| Compound | System | Functional | Remark | Activation energy of the reaction from the adsorbed state, from the local Arrhenius slope at 250 °C [eV] | log k (base 10, k in s⁻¹) for the surface reaction from the adsorbed state at 250 °C | log10 of the back-reaction rate constant in s⁻¹ at 250 °C | lg of the reactive collision probability at the surface at 250 °C |
|---|---|---|---|---|---|---|---|
| methylated a-SiO₂ representing SiOCH, with surface densities of 2.8 nm⁻² for Si-CH₃ and 1.4 nm⁻² for OH | reaction O-H* + CoCp2 → O-Co(C5H5)* + CpH (CoCp2 = bis(cyclopentadienyl)cobalt) at a full inhibitor layer of bis(dimethylamino)dimethylsilane (bound by SiMe2(NMe2)2 + H* → SiC4H12N* + C2H7N; 0.7 per nm²), 1.45 nm² periodic slab, gas held at 10 Pa | transition-state theory on optB88-vdW//r2SCAN+rVV10 | not checked against measurements; from a constrained structure, not a true saddle; one patch of a glass that a learned potential made; the slab may have a lower form; with estimated vibrations | 1.61 | -3.5 | 6.1 | -12.9 |